Calculated properties

Crystal  Space group  Case  Functional  Coherence fraction κC/(κP + κC) at 300 K from r2SCAN BTE calculations with one element's mass modified [%]  Four-phonon contribution to the total scattering rate of heat-carrying phonons at 300 K with one element's mass modified (BTE, r2SCAN) [%]  Phonon MFP at 50% κL accumulation at 300 K from the r2SCAN BTE with the atomic mass of one element modified [nm]  BTE-calculated LTC along the a axis at 300 K using r2SCAN with one element assigned a different mass [W/(m·K)]  r2SCAN lattice thermal conductivity κ_lat in the b direction at 300 K from the Boltzmann transport equation with one element's mass altered [W/(m·K)]  κL along c at 300 K (r2SCAN BTE, mass of one atomic species changed) [W/(m·K)]
BNbO₄  I4₁/amd  temperature: 300, mass of: Nb, mass: 180.9  Boltzmann equation in r2SCAN, with Nb's mass set to 180.9  1.09  2.6  146.9  34.32  34.32  43.15
YRh(BO3)2  R-3  temperature: 300, mass of: Rh, mass: 27.0  Boltzmann equation in r2SCAN, with Rh's mass set to 27  2.52  3.6  54.3  13.94  13.94  10.80
praseodymium oxysulfide (Pr₂O₂S)  P3̄m1  temperature: 300, mass of: S, mass: 79.0  Boltzmann equation in r2SCAN+rVV10, with S's mass set to 79  0.00  7.0  53.9  18.95  18.95  12.60
Al₂CS  P3̄m1  temperature: 300, mass of: C, mass: 32.0  Boltzmann equation in r2SCAN+rVV10, with C's mass set to 32  0.18  2.9  222.9  87.15  87.15  3.40
AlReSi  I4mm  temperature: 300, mass of: Re, mass: 300.0  Boltzmann equation in r2SCAN, with Re's mass set to 300  0.35  2.1  105.4  23.41  23.41  22.37
As₄PdSe₈Tl₂  P1̄  temperature: 300, mass of: Tl, mass: 23.0  Boltzmann equation in r2SCAN+rVV10, with Tl's mass set to 23  27.97  16.0  6.4  0.82  0.47  0.33
lithium aluminum selenide (LiAlSe₂)  P4̄m2  temperature: 300, mass of: Li, mass: 24.3  Boltzmann equation in r2SCAN+rVV10, with Li's mass set to 24.3  0.00  15.0  59.3  18.91  18.91  8.13
Al₃GeKSb₂  Pnnm  temperature: 300, mass of: K, mass: 133.0  Boltzmann equation in r2SCAN, with K's mass set to 133  3.37  13.1  30.0  2.63  1.80  5.57